{"compound": "tBuCOOH adsorbed on TiN(111), with a full layer of O in the places of the next N", "system": "coverage 1.08 per nm², intact", "method": "r2SCAN+rVV10", "remark": "an idealized termination; at best metastable, as a reacted form is lower in r2SCAN+rVV10; a bond of the surface opens", "shortest bond length between an O atom of the adsorbate and an Ti atom of the surface [angstrom]": 1.98, "shortest hydrogen-to-acceptor distance, O-H···O, with the H from the adsorbate [angstrom]": 1.69, "largest Δd(C-O) on adsorption [angstrom]": -0.066, "largest Δd(O-H) on adsorption [angstrom]": 0.037, "largest C-C bond length change, adsorbed minus free molecule [angstrom]": -0.020}
{"compound": "gas-phase ion-pair formation e⁻ + InMe(OAc) → In(OAc)⁺ + CH3⁻ + e⁻", "method": "B2GP-PLYP-D3(BJ)//ωB97X-D3(BJ)", "remark": "not checked against measurements", "thermochemical reaction threshold ΔE(0 K) [eV]": 9.51}
{"compound": "SiH₃Cl/Ru(0001), clean surface", "system": "coverage 0.99 per nm², reacted: split into SiCl (on Ru) and 3 × H (on Ru), 3 Si-H bonds opened", "method": "r2SCAN+rVV10", "remark": "this method missed its lab check", "energy of reactive adsorption from the gas phase, negative for exothermic adsorption [eV]": -3.97}
{"compound": "calcium-doped ZrO₂, antipolar orthorhombic phase (Pbca), 3.12% of cation sites doped, 1.56% of oxygen sites vacant as compensation", "system": "zero stress, one Zr₃₁CaO₆₃ special quasirandom structure (SQS)", "method": "r2SCAN+rVV10", "effective coordination number of Ca": 6.0, "d_mean(Ca), bond length [angstrom]": 2.306, "effective coordination number of Zr": 6.7, "d_mean(Zr), bond length [angstrom]": 2.146, "effective coordination number of O": 3.4, "d_mean(O), bond length [angstrom]": 2.146}
{"compound": "an O vacancy near the interface of Si4O5N2 on Si(001)", "system": "2.7 Å into the amorphous Si4O5N2 from interface 2, at a site bonded to 2 Si, Fermi level at the VBM of Si, against O2 molecules", "method": "HISS", "remark": "one site in one model; a lower state of another sort isn't counted; not checked against measurements", "defect formation energy E_f for q = +2 [eV]": 6.83}
{"compound": "elementary step MoO(OH)* → MoO₂* + H* on β-Mo₂N(001) (Mo/N termination)", "method": "rev-vdW-DF2", "TS O···H distance (bond cleavage) [angstrom]": 1.34, "modulus of the imaginary harmonic frequency of the transition structure on a rigid slab [cm^-1]": 1313, "net atomic Bader charges summed over the adsorbate in the transition state [e]": -0.62, "ΔZPE‡ (forward) [eV]": -0.13}
{"compound": "aqueous conversion of [Ru(C2H7O7P2)(H2O)5]²⁺ (octahedral, doublet, ligand bound by 1 phosphoryl O, protonated at alcohol O and phosphoryl O ×3) to [Ru(C2H7O7P2)(H2O)4]²⁺ (octahedral, doublet, ligand bound by 2 phosphoryl O, protonated at alcohol O and phosphoryl O ×3)", "system": "balanced by liquid water; ligand, in any protonation state: 1-hydroxyethane-1,1-diphosphonate", "method": "PBE0-D3(BJ)/SMD//B3LYP-D4 with no outer waters", "remark": "not checked against measurements", "standard Gibbs free energy change at 25 °C [kJ/mol]": -2.3}
{"compound": "amorphous GaZnO_x (Ga/Zn = 1/1)", "system": "Zn atom (bonded to 4 O; 3.74 Å from the defect) at an O vacancy holding one H (charge -1; as H on metal; the missing O was bonded to 2 Ga and 2 Zn; nearest metals Ga at 1.3 Å, Zn at 1.8 Å, Zn at 2.1 Å, Zn at 3.2 Å and Zn at 3.4 Å)", "method": "r2SCAN", "remark": "such values missed their lab check; a learned potential made the glass; metals trap two of the electrons, and in HSE06 such forms are almost never as stable as charge +1", "⁶⁷Zn quadrupole coupling C_Q (eQV_zz/h) [MHz]": 16.0, "asymmetry parameter η of the electric field gradient tensor": 0.69}